DFT results

intermetallic PdSn [P6/mmm, hexagonal] | SCAN+rVV10 (remark: doubtful) | mean density of states in a window of roughly ±0.2 eV centred on E_F 0.549 states/eV per atom
PbCdTe2 [P3m1] | MACE-MPA-0 (machine-learned potential) | lowest zone-centre optic mode frequency (negative when imaginary) 17.94 cm-1
intermetallic TaWCo₃Ni₃ [Amm2, orthorhombic] | EAM (force field) | lowest zone-centre optic mode frequency (negative when imaginary) 53.00 cm-1
Mn2Fe3Co2 [Cm] | DFT (PBEsol) | net magnetization 1.7 μB per atom
Mg₃Hg₃Se₅Te [P3m1, trigonal] | SG4 | atomic volume 28 A^3/atom
Co2Pt3Ni2 [I4mm] | PBEsol+DMFT | largest long-lived d-shell local moment in the paramagnetic state 1.330 Bohr magnetons | max. instantaneous d moment 1.793 Bohr magnetons | quasiparticle mass enhancement 2.628
CBr₃F₃Ge [C2/m, monoclinic], under 4 GPa pressure | ωB97X | calculated electronic band gap 9.5 eV
cubic perovskite TlMnCl₃ | SCAN | net magnetization 0.0 μB per atom